Calculated properties

C1 (CaF2-type) CoSi$_2$ with Mo substituted on Co sites at the Σ11 (113)[1$\bar{1}$0] symmetric tilt grain boundary, one solute atom per 0.94 nm² by r²SCAN (remark: not checked against measurements; the fracture surfaces are metastable; the host has moments that may be an artifact) → free-surface segregation energy from its most stable form, off the lattice sites beside an empty Co site, in bulk CoSi2 (negative if bound) (solute left where the cleavage finds it) -1.45 eV